Computed values

Calculations on polar orthorhombic (Pca21) HfO2 with Ta on 6.25% of the cation sites and N on 3.12% of the anion sites (stress-free, one quasi-random Hf30Ta2O62N2 cell, uniform polarization reversal with oxygen crossing the cation planes, through Pbcm) with HSE06 on r²SCAN+rVV10 geometries (remark: not checked against measurements) yield a polarization reversal barrier of 193.8 meV per formula unit.
With HSE06 on r²SCAN+rVV10 geometries, we obtain for polar orthorhombic HfO$_{2}$ (space group 29) with a cation-site Zr fraction of 50% (unstressed, one Hf$_{16}$Zr$_{16}$O$_{64}$ SQS, +P to −P along the lowest unconstrained path located, 32 f.u. switched) (remark: not checked against measurements) a polarization reversal barrier of 68.1 meV per formula unit.
Calculations on polar orthorhombic (Pca21) ZrO2 with Y on 6.25% of the cation sites and Ta on 6.25% of the cation sites (stress-free, one quasi-random Zr28Y2Ta2O64 cell, uniform polarization reversal through the tetragonal structure) with PBEsol (remark: not checked against measurements) yield a polarization reversal barrier of 36.8 meV per formula unit, an energy of the switched state referenced to the as-built state, dopants staying on the same sites of -3.4 meV per formula unit and a ½ΔP on switching, c-axis component of 53.7 μC/cm².
With HSE06 on r²SCAN+rVV10 geometries, we obtain for Hf$_{0.5}$Zr$_{0.5}$O$_{2}$ in the polar orthorhombic Pca2_1 structure with Sc replacing 6.25% of the cations and O vacancies on 1.56% (compensating) and 1.56% (uncompensated) of the O sites (zero external stress, single Hf$_{15}$Zr$_{15}$Sc$_{2}$O$_{62}$ SQS cell, concerted ferroelectric switching via tetragonal geometry) (remark: not checked against measurements) a polarization reversal barrier of 38.0 meV per formula unit.